| Crystal | Space group | Theory | Average volume per atom [Å3/atom] |
|---|---|---|---|
| NaZr₂N₃ | Immm, #71 | DFT (PBEsol) | 12.1 |